First-principles data

Mg1 N4 Zr3 (Pm-3m, #221), wavelength: 633, thickness: 10 / r2SCAN / contrast of the reflectance between polarisations at 633 nm 0 points
As2 La1 Li3 (Pmn2$_{1}$, #31) / HSE06 / calculated band gap 1.53 eV
Cu2 Mo7 S18 V2 (C2/m, #12) / r2SCAN / mean surface energy of the equilibrium shape 0.54 J/m² / share of the equilibrium shape on its main form of face 47 % / flatness of the equilibrium shape 4.08 / elongation of the equilibrium shape 1.01 / formation energy of a 5 nm particle -0.821 eV per atom
D024 ZrPd3 (P63/mmc), (0001) surface, sites: 2 / RPA, on RPBE's structures / adsorption energy of H in the RPA -0.58 eV / adsorption energy of CO in the RPA -0.74 eV / adsorption energy of H less that of CO in the RPA 0.16 eV
Ba1 Cr1 Na2 O5 (I4/mcm, #140) / r2SCAN / density 3.93 g/cm³ / energy above competing phases 44 meV/atom / cohesive energy 4.61 eV/atom / states at Fermi level 0.19 per eV per atom
Si1 V2 W1(001) surface (P4$_{2}$/mmc, #131) / r2SCAN (remark: on (001), next to W) / barrier to splitting gaseous CH4 in r2SCAN 0.04 eV / barrier to splitting adsorbed CH4 in r2SCAN 0.29 eV / transition-state energy for splitting CH4 in r2SCAN 0.04 eV
Be1 In2 O4 (Pnma, #62) / r2SCAN / net moment 0.00 μB/atom
B1 Ga7 N8 (Cm, #8) / HSE06 / volume 10.6 Å³/atom
Cs6 Cu3 Fe1 S8 Se4 Ta2(001) surface (Fddd, #70) / r2SCAN / surface energy 0.12 J/m2
Ba2Ca3B2C3N4 (Fmmm) / HSE06 / calculated least direct gap 1.57 eV / calculated band gap with spin-orbit coupling 1.24 eV
Pd16 Se7 (I-43m, #217) / PBEsol / net moment 0.00 μB/atom
Cl1 I2 Lu2(40-1) surface (C2/m, #12) / r2SCAN+rVV10 / surface energy 0.10 J/m2
In1 N1 (P4$_{2}$/mnm, #136), interstitial Cu ($\mathrm{Cu_{i}}$) / r2SCAN / volume that one added Cu atom takes up 8.7 Å³ / change of the cell's net moment with one Cu atom added 0.00 μB
Nb8 O1(012) surface (Fmmm, #69) / r2SCAN / work function 4.28 eV
Al9 Ru16 Ta7(311) surface (Fm-3m, #225) / r2SCAN / surface energy 3.22 J/m2
Mn1 Si1 Ta1(112) surface (Pnma, #62) / r2SCAN / surface energy 2.46 J/m2